First-principles data

- zinc-blende Ge0.5Si0.5, interstitial carbon (C_i), ordered structure, charge state +1, 1 unpaired electron, free-carrier scattering neglected, defect concentration 1 × 10²⁰ cm⁻³: PBEsol (partly with r²SCAN force constants) + T-matrix and Boltzmann transport (remark: the same calculation in r2SCAN missed its lab check on dopants that give free carriers; leaves out scattering by the defect's spin or reorientation; from a small supercell, whose images affect the defect strongly; the real, disordered material conducts heat much less well) mean phonon-defect scattering rate (0.5 THz) 0.059 ns⁻¹, mean phonon-defect scattering rate (1 THz) 1.4 ns⁻¹, mean phonon-defect scattering rate (1.5 THz) 29 ns⁻¹, mean phonon-defect scattering rate (2 THz) 91 ns⁻¹, mean phonon-defect scattering rate (3 THz) 67 ns⁻¹, mean phonon-defect scattering rate (4 THz) 60 ns⁻¹
- monoclinic hafnium dioxide (P21/c), copper replacing hafnium (Cu_Hf), 1×10²⁰ defects per cm³ in the -2 charge state, 1 unpaired spin each, Cu displaced from the lattice site, without phonon-carrier scattering: r²SCAN + T-matrix and Boltzmann transport (remark: this method missed its lab check on dopants that give free carriers; the defect's scattering is probably a little low; leaves out scattering by the defect's spin or reorientation; the host's anharmonic force constants fit less well than usual) mean phonon-defect scattering rate (1.5 THz) 8.6 ns⁻¹, mean phonon-defect scattering rate (2 THz) 28 ns⁻¹, mean phonon-defect scattering rate (3 THz) 74 ns⁻¹, mean phonon-defect scattering rate (4 THz) 82 ns⁻¹, mean phonon-defect scattering rate (6 THz) 91 ns⁻¹, mean phonon-defect scattering rate (8 THz) 110 ns⁻¹